formula	symmetry	system	method	remark	result
Na3Ag3As2	R-3m, #166	+1.2% strain applied along the [1-100] axis	PET-OMAD-S (machine-learned potential)	-	volume 22.7 Å³/atom
HfTi2Se6	C2/m, #12	-	mBEEF	doubtful: it includes the strain energy of another functional's geometry	formation energy per atom -0.95 eV per atom
Rb2Ag2ZrSe4	C222, #21	-	hybrid DFT (HSE06)	-	formation energy per atom -1.13 eV per atom
Sc2C	P-3m1, #164	external pressure of 16 GPa	optB88-vdW	-	optical reflectance for 589 nm light 39.95 %; refractive index at 589 nm 2.795; absorption index k at 589 nm 2.053; refractive index at 193 nm 1.713; absorption index k at 193 nm 1.683
NbIr	P4/mmm	+1% uniaxial strain along [001]	SCAN	-	electronic density of states near the Fermi level (within about 0.2 eV) 0.776 states/eV per atom; Fermi velocity averaged over the Fermi surface 6.431 10⁵ m/s
fluorite-type AuAl2	-	(111)-plane biaxial strain: -2%	hybrid DFT (HSE06)	-	electronic density of states near the Fermi level (within about 0.2 eV) 0.255 states/eV per atom; Fermi velocity averaged over the Fermi surface 12.40 10⁵ m/s
Al2Se3	Imm2, #44	-	WC	-	electron band mass 0.19 m0
ZrSnSe2Te2	P2/m, #10	-	hybrid DFT (HSE06)	-	electronic density of states near the Fermi level (within about 0.2 eV) 0.221 states/eV per atom
MnTaMoIr	F-43m, #216	-	rVV10	-	magnetic moment 0.73 Bohr magnetons per atom
AgMgPS2O2	C2, #5	-	hybrid DFT (HSE06)	-	theoretical density 3.218 g/cm3; mean nearest-neighbour (NN) spacing 1.874 Å; lattice parameter along the a axis 7.620 Å; b lattice parameter 8.554 Å; c lattice constant 5.336 Å; conventional unit cell angle β 129.7 deg
Ba4Al	I4/m, #87	cell parameters taken from Ba4Ga	DFT (r2SCAN)	-	electronic density of states near the Fermi level (within about 0.2 eV) 0.853 states/eV per atom; Voigt–Reuss–Hill shear modulus 6.68 GPa; isotropic Young's modulus in the Voigt–Reuss–Hill (VRH) scheme 16.83 GPa; elastic tensor component C11 15.64 GPa; elastic tensor component C12 9.79 GPa; elastic tensor component C13 6.57 GPa
C12H10Cl2HgN2O4	P-1, #2	external pressure of 1.5 GPa	DFT (LDA)	-	calculated band gap 1.73 eV